{"formula": "LaTa4O12", "sg": "Im-3m", "xc": "r²SCAN", "average volume per atom [Å³/atom]": 14.4}
{"formula": "Sn2Ge (11-2)", "sg": "C2/m", "xc": "r²SCAN", "γ_surf [J/m2]": 0.72}
{"formula": "YPd3Bi3", "sg": "P3m1", "xc": "r²SCAN+rVV10", "average volume per atom [Å³/atom]": 23.4}
{"formula": "TiGeNbTe4", "sg": "Pm", "xc": "r²SCAN+rVV10", "max. atomic moment [Bohr magnetons]": 0.46, "saturation magnetisation μ_0M_s [T]": 0.00, "Fermi-level spin polarization magnitude [%]": 0.00, "ferromagnetic stabilization energy relative to the lowest competing magnetic order [meV per magnetic atom]": -12}
{"formula": "Cu2Mg2O3", "sg": "Pmm2", "xc": "r²SCAN", "net magnetization [μB/atom]": 0.00}
{"formula": "PuCmFe4", "sg": "P-3m1", "xc": "r²SCAN", "average volume per atom [Å³/atom]": 16.7}
{"formula": "Nd3Tb3CrSbTe", "sg": "P-6", "xc": "GGA-PBEsol", "average volume per atom [Å³/atom]": 27.7}
{"formula": "Ca3Rh4Sn13", "sg": "Pm-3n", "case": "(210) surface", "xc": "r²SCAN", "γ_surf [J/m2]": 0.81}
{"formula": "Sr2Y2O5", "sg": "Pnma", "xc": "r²SCAN", "net magnetization [μB/atom]": 0.00}
{"formula": "α-MnTe", "sg": "P63/mmc", "xc": "r²SCAN+rVV10", "B0 [GPa]": 56, "experiment": "bulk modulus 54 GPa"}
{"formula": "Pb2TiO3", "sg": "I4mm", "xc": "r²SCAN+U+rVV10", "density ρ [g/cm3]": 8.82, "formation energy with respect to competing phases [meV/atom]": 27, "density of states at the Fermi level [per eV per atom]": 0.10}
{"formula": "YScZrO5", "sg": "P-1", "xc": "r²SCAN", "density ρ [g/cm3]": 5.01, "formation energy with respect to competing phases [meV/atom]": 48, "E_coh per atom [eV per atom]": 7.30}
{"formula": "ordered ZnSb0.5As0.5", "sg": "P2_12_12_1", "xc": "HSE", "calculated energy band gap [eV]": 0.58}
{"formula": "Ni2Pd3Au", "sg": "Amm2", "xc": "r²SCAN", "average volume per atom [Å³/atom]": 14.0}
{"formula": "Au5Ge3F", "sg": "P1", "xc": "r²SCAN", "density ρ [g/cm3]": 11.66, "formation energy with respect to competing phases [meV/atom]": 60, "E_coh per atom [eV per atom]": 3.60, "density of states at the Fermi level [per eV per atom]": 0.18}
{"formula": "Y3CuTe5 (201)", "sg": "Cm", "xc": "r²SCAN", "remark": "may be polar", "γ_surf [J/m2]": 0.38}